Calculated properties

## O vacancy in freestanding monolayer SnO
r2SCAN+rVV10 with spin–orbit coupling results
remark: such values missed their lab check
double acceptor level (2−/1−) above Ev: 3.18 eV
double acceptor level (2−/1−) below Ec: 0.23 eV
Fermi-level position of the -1/-2 charge-state transition, with the vacuum level as zero: -2.68 eV

## tetragonal BaTiO3 (space group P4mm), Hf-for-Ba substitution
DD-RSH-CAM results
remark: the perfect host is probably unstable at 0 K; spin-orbit coupling matters here, and is left out; less sure for a partly filled d or f shell
double donor level (1+/2+) above Ev: 3.63 eV
double donor level (1+/2+) below Ec: 0.73 eV

## hexagonal La2O3 (space group P-3m1), defect pair of a F-for-O substitution and a La-site vacancy, charge-state-specific ground-state geometry
DFT-HSE06 results
remark: not checked against measurements
triple acceptor level (3−/2−) above Ev: 5.24 eV

## rhombohedral YOF, As-for-Y substitution
DFT-HSE06 results
remark: the host's gap may be too narrow
transition level (0/2+) above Ev: 2.66 eV
transition level (0/2+) below Ec: 3.97 eV
transition level (2−/0) above Ev: 4.86 eV
transition level (2−/0) below Ec: 1.76 eV

## diamond cubic Si (space group Fd-3m), Ti in an interstitial position, overall spin moment 3 μB when the defect charge is +1, 2 μB when it is 0
DFT-HSE06 results
remark: this level is far from its measurements
donor level (0/1+) above Ev: 1.06 eV
donor level (0/1+) below Ec: 0.08 eV
measured: Si (Fd-3m): defect level above the valence band 0.89 eV (for Ti, donor (0/+), interstitial), defect level below the conduction band 0.26 eV (for Ti, donor, 0/+, interstitial)

## 2H-WSe2, Fe in an interstitial position
DD-RSH-CAM results
remark: a lower state may be missing; less sure for a partly filled d or f shell; this method missed its lab check
double donor level (1+/2+) above Ev: 0.78 eV
double donor level (1+/2+) below Ec: 0.73 eV
donor level (0/1+) above Ev: 1.48 eV
donor level (0/1+) below Ec: 0.03 eV

## carbon occupying one sulfur site in a single layer of 2H-WS2 in vacuum with both in-plane lattice constants expanded by 2%
rev-vdW-DF2 results
remark: such values missed their lab check
acceptor level (1−/0) above Ev: 1.20 eV
acceptor level (1−/0) below Ec: 0.25 eV
Fermi-level position of the 0/-1 charge-state transition, with the vacuum level as zero: -4.67 eV

## zincblende ZnSe, Sb-for-Zn substitution
DD-RSH-CAM results
remark: a charge may not be stable
triple donor level (2+/3+) above Ev: 0.29 eV
triple donor level (2+/3+) below Ec: 2.79 eV

## HfZrO4 (space group Cmmm), Si-for-O substitution, Wyckoff 4g, CN = 1 (Hf) + 2 (Zr), ⟨d⟩ = 2.10 Å
DFT-HSE06 results
remark: the host's gap may be too narrow
transition level (0/4+) above Ev: 4.20 eV
transition level (0/4+) below Ec: 1.12 eV
transition level (2−/0) above Ev: 4.33 eV
transition level (2−/0) below Ec: 0.99 eV

## substitutional defect C_S in an unsupported 1T-HfS2 sheet one monolayer thick
rev-vdW-DF2 results
remark: the same atoms are lower as another defect; one charge is never the lowest in HSE06 (negative U); such values missed their lab check
acceptor level (1−/0) above Ev: 0.77 eV
acceptor level (1−/0) below Ec: 0.45 eV
Fermi-level position of the 0/-1 charge-state transition, with the vacuum level as zero: -5.74 eV

## macedonite (PbTiO3), Sb-for-Ti substitution
DFT-HSE06 results
remark: the host's gap is unsure; this method missed its lab check
transition level (1−/1+) above Ev: 2.36 eV
transition level (1−/1+) below Ec: 0.79 eV

## zirconium atom replacing molybdenum next to a missing selenium atom in a free-standing 2H-MoSe2 monolayer
DFT-HSE06 results
remark: such values missed their lab check
donor level (0/1+) above Ev: -0.07 eV
donor level (0/1+) below Ec: 2.05 eV
Fermi-level position of the +1/0 charge-state transition, with the vacuum level as zero: -5.79 eV
acceptor level (1−/0) above Ev: 0.74 eV
acceptor level (1−/0) below Ec: 1.23 eV
Fermi-level position of the 0/-1 charge-state transition, with the vacuum level as zero: -4.98 eV

## c-In2O3, Ag in an interstitial position
DFT-HSE06 results
remark: a lower state may be missing; less sure for a partly filled d or f shell; the host's gap may be too narrow; this method missed its lab check
double donor level (1+/2+) above Ev: 0.60 eV
double donor level (1+/2+) below Ec: 2.00 eV

## alpha-Ge, N on a lattice site, charge-state-specific ground-state geometry
DFT-r2SCAN results
acceptor level (1−/0) above Ev: 0.25 eV
dε(0/-1)/dP, referenced to the VBM: 19 meV/GPa
∂(E_CBM − ε(0/-1))/∂P: 27 meV/GPa

## Y3Al5O12 garnet, Na-for-Al substitution, Wyckoff 16a site, 6-fold coordinated by O, mean neighbour distance 1.92 Å
DD-RSH-CAM results
remark: a lower state may be missing; a charge may not be stable; the host's gap may be too wide
double acceptor level (2−/1−) above Ev: 2.55 eV
double acceptor level (2−/1−) below Ec: 5.54 eV

## cubic Sc2O3, P in an interstitial position
G0W0 from r2SCAN + r2SCAN relaxation energies results
remark: a lower state may be missing; an unsure finite-size correction; the host's gap may be too narrow; not converged with the cell's size; not checked against measurements
transition level (1+/3+) above Ev: 3.80 eV

## monoclinic HfO2, Mg in an interstitial position
r2SCAN with HSE06 band edges + a polaron self-interaction correction results
remark: the carriers may be the host's own; a lower state may be missing; the host's gap may be too narrow; the carriers probably lie mostly on the host's atoms
double donor level (1+/2+) above Ev: 4.81 eV
double donor level (1+/2+) below Ec: 0.87 eV

## β-Ga2O3 (space group C2/m), vacancy of O, on the O site with 3 Ga neighbours at a mean 1.87 Å, net spin 1 μB at charge +1 and 0 μB at charge 0, in a metastable form at charge +1
DFT-r2SCAN results
remark: one charge is never the lowest (negative U); this method missed its lab check
donor level (0/1+) above Ev: 1.15 eV
donor level (0/1+) below Ec: 1.87 eV

## InGaZnO4 (space group P2/m), vacancy of Ga next to interstitial H, with its cations ordered, net spin 1 μB at charge -1 and 0 μB at charge -2
HISS results
remark: one charge is never the lowest (negative U); this method missed its lab check
double acceptor level (2−/1−) above Ev: 1.81 eV
double acceptor level (2−/1−) below Ec: 2.23 eV

## low quartz (SiO2), Pd-for-Si substitution
G0W0 from r2SCAN + r2SCAN relaxation energies results
remark: not converged with the cell's size; less sure for a partly filled d or f shell; a charge may not be stable; the carriers may be the host's own; the host's gap may be too narrow; a doubtful quasiparticle; not checked against measurements
double donor level (1+/2+) above Ev: 0.52 eV

## inverse spinel Zn2SnO4 (space group P4122), La-for-Zn substitution, substitutional on Wyckoff letter c (multiplicity 4), oxygen coordination number 4, mean neighbour distance 1.99 Å
r2SCAN with HSE06 band edges + a hydrogenic model with r2SCAN's band mass results
remark: less sure for a partly filled d or f shell; the host's gap may be too narrow; this method missed its lab check
donor level (0/1+) above Ev: 3.24 eV
donor level (0/1+) below Ec: 0.03 eV

## γ-InSe (space group R3m), Ge on Se's site, on the 3a site with 3 In neighbours at a mean 2.65 Å
G0W0 from r2SCAN + r2SCAN+rVV10 relaxation energies results
remark: a charge may not be stable; not converged with the cell's size; not checked against measurements
double acceptor level (2−/1−) above Ev: 1.29 eV

## 4H-SiC, defect pair of a B-for-C substitution and a B-for-C substitution, charge-state-specific ground-state geometry
DD-r2SCAN results
remark: not checked against measurements
acceptor level (1−/0) above Ev: 1.22 eV
dε(0/-1)/dP, referenced to the VBM: 7 meV/GPa
∂(E_CBM − ε(0/-1))/∂P: -4 meV/GPa

## tellurantimony (Sb2Te3), Ta in an interstitial position
DFT-HSE06 results
remark: an unsure finite-size correction; a lower state may be missing; spin-orbit coupling matters here, and is left out; less sure for a partly filled d or f shell; a charge may not be stable; this method missed its lab check
transition level (1−/3+) above Ev: 0.27 eV
transition level (1−/3+) below Ec: 0.16 eV